Simulation summary

GGA-PBEsol run on ordered In0.2Ga0.4Al0.4As [R3m, rhombohedral], germanium at the arsenic position (Ge_As) (next to 4 Al), 1 in 20 finished: a-axis length = 4.059 Å, unit-cell edge length c = 50.08 Å, mean distance between the dopant and its 4 nearest neighbours = 2.447 Å, change in cell volume per atom = 0.106 %
PBE+D3(BJ) run on TaW3S7Se [P3m1, trigonal] finished: a-axis length = 3.204 Å, unit-cell edge length c = 24.32 Å
GGA-PBE run on Zr3TiN2 [Amm2], Sc substituting for Zr (site 2 of 2), 1 in 12 finished: a-axis length = 3.240 Å, lattice parameter b = 7.676 Å, unit-cell edge length c = 7.335 Å, mean distance between the dopant and its 3 nearest neighbours = 2.249 Å, change in cell volume per atom = -0.260 %
r²SCAN run on SnGe2SeTe2 [P3m1, trigonal] finished: a-axis length = 4.194 Å, unit-cell edge length c = 11.11 Å